DFT results

harmonic transition-state theory on optB88-vdW//rev-vdW-DF2 predicts that the reaction CH3C(C)CHC(CH2)CH3* → CH3C(C)CHC(CH)CH3* + H* on Ru(0001) (remark: the same calculation in rev-vdW-DF2 missed its lab check on barriers) has a log10(k1/s⁻¹), forward step, T = 200 °C of 10.0, a log10(k1/s⁻¹), forward step, T = 300 °C of 10.6, a log10(k1/s⁻¹), forward step, T = 400 °C of 11.0 and a base-10 logarithm of the per-site reverse rate constant in s⁻¹ at 300 °C and unit coverages of 5.8.

harmonic transition-state theory on optB88-vdW//rev-vdW-DF2 predicts that CH₂OH(ads) → CH₂(ads) + OH(ads) on NiSi(010) (Ni–Si termination, axis order b < a < c) (remark: the same calculation in rev-vdW-DF2 missed its lab check on barriers) has a log10(k1/s⁻¹), forward step, T = 200 °C of 9.7, a log10(k1/s⁻¹), forward step, T = 300 °C of 10.4, a log10(k1/s⁻¹), forward step, T = 400 °C of 10.9 and a base-10 logarithm of the per-site reverse rate constant in s⁻¹ at 300 °C and unit coverages of -3.1.

harmonic transition-state theory on rev-vdW-DF2 predicts that the reaction AlH(N(CH3)2)* → Al(N(CH3)2)* + H* on Al-terminated γ-TiAl(110) (remark: this method missed its lab check on barriers; no saddle, as the path falls straight to the products) has a log10(k1/s⁻¹), forward step, T = 200 °C of 9.2, a log10(k1/s⁻¹), forward step, T = 300 °C of 9.7, a log10(k1/s⁻¹), forward step, T = 400 °C of 10.1 and a base-10 logarithm of the per-site reverse rate constant in s⁻¹ at 300 °C and unit coverages of 9.4.

harmonic transition-state theory on RPBE//rev-vdW-DF2 gives dissociation of adsorbed SiF₃CH₃ into SiF₂CH₃* and F* on Si-terminated NbSi₂(101̄2) a log10(k1/s⁻¹), forward step, T = 200 °C of 0.4, a log10(k1/s⁻¹), forward step, T = 300 °C of 2.4, a log10(k1/s⁻¹), forward step, T = 400 °C of 3.8, a base-10 logarithm of the per-site reverse rate constant in s⁻¹ at 300 °C and unit coverages of 5.3 and a log10 of the reactive sticking probability at 300 °C of -14.1.

harmonic transition-state theory on r2SCAN+rVV10//rev-vdW-DF2 predicts that the reaction CH3NH2* → CH2NH2* + H* on Si-terminated TaSi2(10-12) (remark: the same calculation in rev-vdW-DF2 missed its lab check on barriers) has a log10(k1/s⁻¹), forward step, T = 200 °C of -0.7, a log10(k1/s⁻¹), forward step, T = 300 °C of 1.6, a log10(k1/s⁻¹), forward step, T = 400 °C of 3.2, a base-10 logarithm of the per-site reverse rate constant in s⁻¹ at 300 °C and unit coverages of -2.1 and a log10 of the reactive sticking probability at 300 °C of -6.2.

harmonic transition-state theory on optB88-vdW//rev-vdW-DF2 predicts that the reaction cyclo[C(CH2CH3)(SiH2)CHCHCHCH]* → cyclo[C(CH2CH3)(SiH)CHCHCHCH]* + H* on Si-terminated CoSi2(111) (remark: the same calculation in rev-vdW-DF2 missed its lab check on barriers) has a log10(k1/s⁻¹), forward step, T = 200 °C of 13.0, a log10(k1/s⁻¹), forward step, T = 300 °C of 13.1, a log10(k1/s⁻¹), forward step, T = 400 °C of 13.1 and a base-10 logarithm of the per-site reverse rate constant in s⁻¹ at 300 °C and unit coverages of 7.6.

harmonic transition-state theory on optB88-vdW//rev-vdW-DF2 predicts that O elimination from cyclo[CH(O)CHCH₂CH₂CHCH]* on Ir(111) to give chd* + O* (chd: 1,3-cyclohexadiene) (remark: the same calculation in rev-vdW-DF2 missed its lab check on barriers) has a log10(k1/s⁻¹), forward step, T = 200 °C of 3.0, a log10(k1/s⁻¹), forward step, T = 300 °C of 4.8, a log10(k1/s⁻¹), forward step, T = 400 °C of 6.1 and a base-10 logarithm of the per-site reverse rate constant in s⁻¹ at 300 °C and unit coverages of -0.4.

harmonic transition-state theory on rev-vdW-DF2 predicts that the reaction SiBrN(CH3)2* → N(CH3)2* + SiBr* on Si-terminated Mo3Si(110) (remark: this method missed its lab check on barriers) has a log10(k1/s⁻¹), forward step, T = 200 °C of 6.7, a log10(k1/s⁻¹), forward step, T = 300 °C of 8.0, a log10(k1/s⁻¹), forward step, T = 400 °C of 8.9 and a base-10 logarithm of the per-site reverse rate constant in s⁻¹ at 300 °C and unit coverages of 10.1.